DFT results

| Crystal | Space group | System | Functional | Remark | Result |
|---|---|---|---|---|---|
| amorphous In-Ga-Zn-O (In:Ga:Zn = 3:2:1) | - | Ga atom (bonded to 4 O; 3.51 Å from the defect) at interstitial H (charge -1; as H on metal; nearest metals In at 1.7 Å, In at 2.0 Å, Ga at 2.6 Å, Ga at 2.7 Å and Ga at 3.5 Å) | LAK on r²SCAN geometries | such values missed their lab check; a learned potential made the glass; usually not the lowest form at this charge | nuclear quadrupole coupling constant C_Q of ⁷¹Ga -20.9 MHz |
| surface of dried amorphous SiO2, with exposed Si atoms under strain and 1.4 free OH per square nanometre | - | B atom (bonded to 3 F, and to O of the surface) of intact adsorbed BF3, coverage 0.69 per nm² | HSE06 ΔSCF on r²SCAN+rVV10 geometries | not checked against measurements; one small patch, and a learned potential made the glass; the surface is metastable, as it has a lower form; at best metastable, as a reacted form is lower | XPS chemical shift of B 1s vs. B bonded to 3 F in BF3(g) -3.33 eV |
| benzotriazole adsorbed on TiN(111), with a full layer of O in the places of the next N | - | coverage 1.08 per nm², intact | rev-vdW-DF2 | an idealized termination; a bond of the surface opens | length of the shortest adsorbate-to-surface N-Ti bond 2.17 Å |
| Mo(N(CH3)2) moiety bound to the (111) face of elemental molybdenum | - | - | rev-vdW-DF2 | - | q_ads (Bader) -0.31 e; ΔΦ_ads at an area of 1.2 nm² per adsorbate -0.36 eV; ω_max of the adsorbate (harmonic) 2987 1/cm |
| RuCp2 adsorbed on fluorinated wurtzite ZnO(10-10), with 11.9 F per nm² | - | coverage 0.75 per nm², intact | r²SCAN+rVV10 | not checked against measurements; the surface is metastable, as it has a lower form; a bond of the surface opens | adsorption energy, defined as E(adsorbate/surface) − E(surface) − E(free adsorbate) -1.32 eV |
| hydroxylated α-Al2O3(0001) (15.3 bridging OH/nm²) | - | C atom (bonded to 2 H, C and Zn; one of 2 alike) of intact adsorbed ZnEt2, coverage 0.73 per nm² | PBEsol ΔSCF on r²SCAN+rVV10 geometries | not checked against measurements | core-level C 1s binding-energy shift (relative to C bonded to 2 H, C and Zn in gaseous ZnEt2) -1.58 eV |
| clean (110) facet of W | - | reaction Hf(MeCp)2Me(OMe) → C14H19HfO* + H* (by C-H scission; Hf(MeCp)2Me(OMe) = methoxo(methyl)bis(methylcyclopentadienyl)hafnium) at a full inhibitor layer of trimethoxy(propyl)silane (bound by Si(nPr)(OMe)3 → SiC5H13O2* + CH2O* + ½ H2; 2.0 per nm²), 1.48 nm² cell | r²SCAN+rVV10 | the reference layer relaxed to a lower form | reacting C-H distance at the transition state 1.75 Å; reacting H-W distance at the transition state 1.87 Å; reacting C-W distance at the transition state 2.61 Å |
| O-site Cl dopant in a-InGaZnO4 | - | charge +1, as a chloride ion, with Cl bonded to Ga at 2.28 Å, Ga at 2.55 Å, In at 2.66 Å | r2SCAN meta-GGA | a learned potential made the glass | highest harmonic LVM wavenumber of the defect in a rigid host 301 1/cm; Bader effective charge of that Cl -0.63 e |
| the reaction Al(acac)Cl* → Al(acac)* + Cl* on Al/Rh-terminated RhAl(110) | - | acac: acetylacetonate | RPBE//rev-vdW-DF2 | the top lies below the separated reactants or products | activation energy (Ea) relative to the adsorbed reactant state -0.49 eV |
| dimerized Si(100) slab (2×1 reconstruction, one terminal H per dimer atom) | - | band of the symmetric C-H stretch of CH3 bonded to N (4 modes per cell) at the reacting site after the step Si-H* + HfCp(NMe2)3 → Si-Hf(C5H5)(NMe2)2* + HNMe2, 1.2 nm² cell | r²SCAN+rVV10 | the product may have lower forms | harmonic wavenumber of the lowest mode in the band 2919 1/cm; highest harmonic frequency in the band 2946 1/cm; harmonic wavenumber for polarization perpendicular to the surface 2943 1/cm; infrared absorption wavenumber (harmonic approx., in-plane field) 2935 1/cm |
| solid Ga2(C7H13N2)2(Me)4 (C7H13N2 has SMILES CC(C)[N-]C1=NCCC1) | - | molecular crystal, space group P21/c, 2 formula units per primitive cell, hypothetical packing copied from the Al analogue | rev-vdW-DF2 | - | average length of the Ga–N bonds 2.007 Å; average length of the Ga–C bonds 1.996 Å; closest intermolecular C···H contact 2.83 Å; shortest H···H contact between neighboring molecules 2.34 Å; shortest C···C contact between neighboring molecules 3.63 Å; closest intermolecular Ga···C contact 4.33 Å |
| Mo(NH2)Br4* → Mo(NH)Br4* + H* on the Mo/N-terminated β-Mo2N(001) surface | - | - | harmonic transition-state theory on optB88-vdW//rev-vdW-DF2 | the same calculation in rev-vdW-DF2 missed its lab check on barriers | log10(k1/s⁻¹), forward step, T = 200 °C 0.7; log10(k1/s⁻¹), forward step, T = 300 °C 2.9; log10(k1/s⁻¹), forward step, T = 400 °C 4.5; log10 of the reverse reaction rate per site in s⁻¹ at unit coverages and 300 °C 1.5 |
| aqueous-phase silicon–nitrogen bond hydrolysis assisted by H3PO4 in silicon nitride modeled as the SiF3-NHSiH3 cluster | - | 3 further explicit waters, etchant at 1 mol/L, associative path | r²SCAN-D4/SMD//B3LYP-D4 | this method missed its lab check | ΔG of the reactant complex vs. separated reactants (25 °C) 13.5 kJ mol⁻¹; relative Gibbs energy of intermediate 1 (adduct, 25 °C, separated reactants = 0) 3.9 kJ mol⁻¹; G(TS2, 2 H transfers) − G(separated reactants) at 25 °C 19.1 kJ mol⁻¹; ΔG(separated reactants → adduct Int2) at 25 °C -20.4 kJ mol⁻¹; ΔG(isolated reactants → TS3) at 25 °C with the Si-O bond forming in TS3 -0.1 kJ mol⁻¹; free energy of adduct intermediate IM3 with respect to the isolated reactants at 25 °C -28.5 kJ mol⁻¹ |
| a free-standing (111) film of 3 cation layers cut from monoclinic (P21/c) HfO2 | - | with 4 × (O replaced by 2 F) on each face per 49 Å² cell | HSE06 on r²SCAN+rVV10 geometries | this method missed its lab check; the k-mesh can miss a band edge | E_vac − E_VBM(bulk) averaged over both surfaces 10.61 eV |
| zinc-blende GaP | F-43m | vacancy of Ga, charge 0, spin 3/2, about Td symmetry, nucleus: P with 4 Ga at 2.36 to 2.38 Å, 3.9 Å from the atom with the most spin, mean of 12 alike | HSE06 hybrid DFT | the isotropic part lacks core polarization | A_iso(³¹P) 11.2 MHz; ³¹P anisotropic hyperfine coupling constant b (A∥ = a + 2b) 5.30 MHz |
| β-Si3N4 | - | H_i-P_Si pair, charge +1, spin 1/2, about C1 symmetry, nucleus: Si with 4 N at 1.72 to 1.78 Å, 2.7 Å from the atom with the most spin, mean of 2 alike | HSE06 hybrid DFT | this charge is never the stable one; the isotropic part lacks core polarization | eigenvalue of A(²⁹Si) closest to zero -2.04 MHz; ²⁹Si hyperfine parameter A2 (principal values ordered by magnitude) -2.22 MHz; largest-magnitude principal value of the ²⁹Si hyperfine tensor -3.58 MHz |